Calculated properties

Mg2Cd3HgTe6 (Cm) by MACE-MPA-0 (machine-learned potential) → lowest optical phonon at the zone centre (negative if imaginary) 23.97 cm⁻¹
CaZn3O4 (Amm2) by MACE-MPA-0+D3(BJ) (machine-learned potential) → volume 13 Å³/atom
MgZn5O6 (Cm), -1.5% biaxial strain in the (001) plane by PBE → volume 12 Å³/atom
KLi2BN2 (I4/mmm) by WC → hole mass (harmonic mean over directions) 1.200 m_e